First-principles data

Formula, Space group, Case, Method, Remark, Result
H/Si(001)-(2×1) (fully covered apart from the reacting sites), -, "band of the antisymmetric deformation of GeH3 bonded to Ge (2 modes per cell) at the reacting site after the step Ge2H6(g) → Ge2H5* + H* (at the two atoms of one dimer (bare Si and bare Si)), cell area 2.4 nm²", DFT (PBEsol), the product may have lower forms, harmonic wavenumber (intensity-weighted mean) 840 cm-1
α-cristobalite SiO₂(101) with a trimethylsiloxy grafting density of 2.4 nm⁻² and 2.4 OH groups per nm², -, "band of the antisymmetric deformation of CH3 bonded to Si (6 modes per cell) at the reacting site before the step O-H* + HfCl4 → O-HfCl3* + HCl, cell area 1.6 nm²", rev-vdW-DF2, such values missed their lab check in r2SCAN+rVV10; one of several forms of this termination, harmonic wavenumber (intensity-weighted mean) 1408 cm-1
bare (111)-oriented Au, -, "band of the rock of CH3 bonded to N (mixed with the antisymmetric N-C stretch of CH3 bonded to N; the 4th highest in wavenumber of 4 such; one mode per cell) at the reacting site after the step SiMe3(NMe2) → SiMe3* + NMe2*, cell area 1.2 nm²", rev-vdW-DF2, such values missed their lab check in r2SCAN+rVV10; the real surface's full reconstruction is left out; the product may have lower forms, harmonic wavenumber 999 cm-1
monoclinic HfO₂, "P2₁/c, monoclinic", "Si_Hf-Si_Hf pair, charge +1, C1 symmetry, local vibrational mode: the highest of 2, mainly a stretch of O-Si", HSE06 at r2SCAN's lattice, "its lab check passed, but had no case like this", "harmonic wavenumber (96-site cell, one k-point) 944 cm-1"